Calculated properties

## wurtzite GaN, complex of germanium incorporated on the gallium sublattice and the fluorine interstitial, charge 0, Cs symmetry, local vibrational mode: the highest of 8 found about its light atoms, mostly of atoms other than the defect's F
HSE06 at r²SCAN's lattice results
remark: further local modes may be missing
harmonic wavenumber ν̃: 811 1/cm

## clean Ir(111) surface, band of the rock of CH2 bonded to C and Ir (mixed with the rock of CH3 bonded to C; one mode per cell) at the reacting site before the step ZnEt* → Zn* + Et* (earlier: ZnEt2 dissociates at its bond to Et), 1.0 nm² cell
r²SCAN+rVV10 results
remark: such values missed their lab check in r2SCAN+rVV10; noisy force constants
band position (harmonic approximation): 664 1/cm
harmonic freq. (deuterated, H → D): 495 1/cm

## alpha-cristobalite SiO₂ (101) surface carrying 4.9 × 10¹⁴ single silanols/cm², band of the C-H stretch of CH bonded to two C and Hf (mixed with the O-H stretch of hydrogen-bonded OH bonded to Si; 11 modes per cell) at the reacting site after the step O-Hf(C5H5)2Cl* + H2O → O-Hf(C5H5)2(OH)* + HCl (earlier: HfCp2Cl2 binds at O-H and loses Cl as HCl), 1.6 nm² cell
PBEsol results
remark: such values missed their lab check in r2SCAN+rVV10; another conformer than in r2SCAN+rVV10; the product may have lower forms
intensity-weighted ⟨ν̃_harm⟩: 3089 1/cm

## hydroxyl-covered monoclinic ZrO₂(001) with 7.5 bridged OH groups per nm², band of the O-H stretch of OH bonded to two Zr (3 modes per cell) at the reacting site before the step O-H* + MoO2Cl2 → O-MoO2Cl* + HCl, 1.1 nm² cell
r²SCAN+rVV10 results
remark: such values missed their lab check in r2SCAN+rVV10
intensity-weighted ⟨ν̃_harm⟩: 3812 1/cm
ν_anh (Morse estimate): 3626 1/cm
harmonic freq. (deuterated, H → D): 2774 1/cm